{"compound": "a-SiO₂ with a surface fluorine concentration of 4.1 at./nm²", "system": "etch step (*O)2SiF2 + NF3(g) → (*O)SiF3 + *ONF2 (NF3 breaking the Si-O back bond), Si center, neighbors before reaction F (1.56 Å), F (1.58 Å), O (1.60 Å) and O (1.61 Å), scission of the 1.61 Å bond, 1.45 nm² cell", "method": "r²SCAN+rVV10", "remark": "this method missed its lab check on barriers; a lower path may exist; one patch of a glass that a learned potential made; one site of one small amorphous model; the surface is metastable, as it has a lower form", "Ea (from the adsorbed state) [eV]": 2.01, "transition-state energy relative to the separated reactants [eV]": 1.69, "reverse barrier height [eV]": 1.98, "overall reaction barrier, taken as the greatest climb from any state to one after it [eV]": 2.01}
{"compound": "(110) surface of germanium with every outermost atom terminated by a single hydrogen atom", "system": "etch step (*Ge)(*GeH)2Ge• + SF4(g) → (*Ge)(*GeH)2GeF + SF3(g) (the dangling bond taking F from SF4), 1.36 nm² supercell", "method": "rev-vdW-DF2//r²SCAN+rVV10", "remark": "r2SCAN+rVV10 missed its lab check on barriers; semilocal DFT tends to lower or remove radicals' barriers", "Ea (from the adsorbed state) [eV]": 0.33, "transition-state energy relative to the separated reactants [eV]": -0.06, "reverse barrier from the adsorbed products [eV]": 0.96, "overall Ea (max. rise from any state to a later one, incl. desorption) [eV]": 0.33}